{"compound": "Al3B4N5As2", "space_group": "Imm2, no. 44", "method": "PET-OMAD-S (machine-learned potential)", "atomic volume [A^3/atom]": 9.8}
{"compound": "Xe", "space_group": "Fm-3m", "method": "DFT (LDA)", "atomic volume [A^3/atom]": 49.3}
{"compound": "Sb2Ga2SSe5", "space_group": "P-3m1, no. 164", "method": "rev-vdW-DF2", "atomic volume [A^3/atom]": 24.0}
{"compound": "TiMnAu6", "space_group": "C2/m, no. 12", "method": "DFT-PBEsol", "magnetic moment [μB/atom]": 0.54}